Calculated properties

KNiPS4 [P42/mnm] was studied in r2SCAN+rVV10, where its gap slope with pressure equals -26.2 meV/GPa, its calculated gap slope with log volume equals 0.50 eV, its calculated least direct gap slope with log volume equals 0.62 eV and its hydrostatic bulk modulus equals 18.9 GPa.
TaV8W3 [P3m1] was studied in r²SCAN, where its nearest neighbours (V–V) equals 2.44 Å, its nearest neighbours (V–W) equals 2.85 Å and its nearest neighbours (Ta–V) equals 2.90 Å.
YRh₆P₄ [P-6m2] was studied in r²SCAN, where its volume equals 14.2 Å³/atom.
Cu₃VTe₃S [R3m] was studied in r2SCAN shifted to the HSE06 gap, where its refractive index at 589 nm (across c) equals 4.12 and its refractive index at 589 nm (along c) equals 4.26.
Within HSE06, C24H23NO5S [P1] is found to have a calculated least direct gap of 3.09 eV and a calculated band gap with spin-orbit coupling of 3.07 eV.
Rb₂MoS₃ [P-1] was studied in r2SCAN+rVV10, where its electrons per atom (filled shells, Rb 4p) equals 6.0, its band centre from the valence band top (filled shells, Rb 4p) equals -11.76 eV, its electrons per atom (filled shells, Mo 4d) equals 5.0, its band centre from the valence band top (filled shells, Mo 4d) equals -3.74 eV, its electrons per atom (filled shells, S 3p) equals 4.7 and its band centre from the valence band top (filled shells, S 3p) equals -3.53 eV.
Within r²SCAN, Sc₂PtSn [P2₁/m] is found to have a colour CIELAB (L*) of 77, a colour CIELAB (a*) of 1, a colour CIELAB (b*) of 7 and a colour CIELAB (C*) of 7.
Ba₃PdAu [C2/m] was studied in r²SCAN, where its absorption of a small sphere in water (400 to 700 nm) equals 27 μm²/μm³ and its absorption of a small sphere in water (700 to 1350 nm) equals 11 μm²/μm³.